{"formula": "a shorted capacitor of wurtzite Al0.67Sc0.33N (0001) between W(110) electrodes", "case": "8 cation planes thick, ordered alloy with zigzag chains of the rarer cation, bcc W strained to fit the film, abrupt single-domain model, with 1 N added for each outermost cation at its top interface, polarized toward the top interface, planes counted from the interface that the polarization points away from", "xc": "r2SCAN+rVV10", "remark": "not checked against measurements", "mean cation Bader charge in cation plane 1 [e]": 2.18, "mean cation Bader charge in cation plane 2 [e]": 2.22, "mean cation Bader charge in cation plane 3 [e]": 2.22, "mean cation Bader charge in cation plane 4 [e]": 2.22, "mean cation Bader charge in cation plane 5 [e]": 2.22, "mean cation Bader charge in cation plane 6 [e]": 2.22}
{"formula": "reaction H2O* + O* → 2 OH* on Al-terminated D023-ZrAl3(110)", "xc": "rev-vdW-DF2", "remark": "not checked against measurements", "reaction energy (each species adsorbed separately) [eV]": -0.90}
{"formula": "MgO", "sg": "Fm-3m", "case": "Hg on Mg's site, net spin 1 μB at charge -1 and 0 μB at charge -2", "xc": "r2SCAN", "remark": "this method missed its lab check", "transition level above valence band (-1/-2) [eV]": 5.06, "transition level below conduction band (-1/-2) [eV]": 0.63}
{"formula": "bare monoclinic ZrO2(-111)", "case": "ordered monolayer of the thiol C7H8S (R-SH → RS* + H*, R = benzyl, H* on a surface anion), 4.51 molecules per nm², 2 per cell", "xc": "BEEF-vdW on rev-vdW-DF2 geometries", "remark": "this kind of calculation missed its lab check; such changes were mostly too negative; protons moved, so the layer isn't quite the equation's product", "change in work function on coating (the step in the vacuum level, with no band bending) [eV]": -1.20}